{"compound": "fcc Au(111) deposited on rhombohedral BaSnF6(11-20)", "method": "r2SCAN+rVV10", "shortest distance across [Å]": 2.69, "interface dipole [eV]": 0.155}
{"compound": "Sc5MoN6", "space_group": "C2/m, #12", "method": "r²SCAN", "largest atomic moment [μB]": 1.17, "magnetisation [T]": 0.00, "size of the spin polarisation at Fermi level [%]": 0.00, "lead of parallel spins over the best other order [meV per magnetic atom]": -69}
{"compound": "hexagonal WS2(0001) deposited on tetragonal SrCu2O2(100)", "method": "r2SCAN+rVV10", "work of separation [J/m²]": 0.614, "shortest distance across [Å]": 2.22, "interface dipole [eV]": 0.393}
{"compound": "hexagonal CdSe(11-20)/monoclinic HfZrO4(001) [ferroelectric hafnia (100)]", "method": "r2SCAN+rVV10 with HSE06 band edges", "valence offset (film less substrate) [eV]": 2.24, "conduction offset (film less substrate) [eV]": -2.02}
{"compound": "Pbcn W2C(101) on P63/mmc InSe(0001)", "method": "r2SCAN+rVV10", "shortest distance across [Å]": 2.56, "interface dipole [eV]": -0.648}
{"compound": "SrFI on HfSSe", "method": "r2SCAN+rVV10", "binding energy [meV/Å²]": 10.7, "spacing [Å]": 3.64, "interface dipole [eV]": -0.0937}
{"compound": "NbSn2", "space_group": "Fddd", "method": "r²SCAN", "formation energy [eV/atom]": -0.11}
{"compound": "Pb(001)/N-terminated tungsten carbide-type TaN(0001) stack", "method": "r2SCAN+rVV10", "work of separation [J/m²]": 1.60, "work of adhesion (at most twice the metal's surface energy) [J/m²]": 0.933, "contact angle [degrees]": 0, "spacing [Å]": 1.84}
{"compound": "hexagonal LiPd(10-10) deposited on orthorhombic NbB(010)", "method": "r2SCAN+rVV10", "work of separation [J/m²]": 3.76, "shortest distance across [Å]": 2.38, "contact potential [eV]": 0.422}
{"compound": "bcc Mo(110) deposited on orthorhombic LaGaO3(001)", "method": "r2SCAN+rVV10", "remark": "this method failed a lab check: work of separation", "work of separation [J/m²]": 2.39}
{"compound": "P63/mmc BN(0001) on R3m GeTe(11-20)", "method": "r2SCAN+rVV10", "work of separation [J/m²]": 0.290, "shortest distance across [Å]": 3.57, "interface dipole [eV]": -0.250}
{"compound": "C2/m TiO(201) on P63/mmc Cd(0001)", "method": "r2SCAN+rVV10", "work of separation [J/m²]": 1.53, "shortest distance across [Å]": 2.82, "contact potential [eV]": -1.15}
{"compound": "hexagonal Zn(0001) deposited on hexagonal BN(0001), fit 2", "method": "r2SCAN+rVV10", "shortest distance across [Å]": 3.35, "interface dipole [eV]": 0.683}
{"compound": "hexagonal Zr(0001) deposited on trigonal Co2AlSi2(0001), fit 3", "method": "r2SCAN+rVV10", "work of separation [J/m²]": 3.97, "shortest distance across [Å]": 2.54, "contact potential [eV]": -0.848}
{"compound": "Y2Ga7", "space_group": "C2/m, #12", "method": "r²SCAN", "volume [Å³/atom]": 20.4}
{"compound": "tetragonal Sr3SiO5(110) deposited on ferroelectric orthorhombic HfO2(210)", "method": "r2SCAN+rVV10", "work of separation [J/m²]": 1.53, "shortest distance across [Å]": 1.97, "interface dipole [eV]": -2.35}